DFT results

1. amorphous InGaZnO4 with 6.9 × 10¹⁴ OH groups/cm², reaction O-H* + SiH2I2 → O-SiH2I* + HI (first ligand exchange), periodic cell with a 1.16 nm² cross section: r2SCAN+rVV10 (remark: one patch of a glass that a learned potential made) length of the new Si-O bond in the product 1.60 Å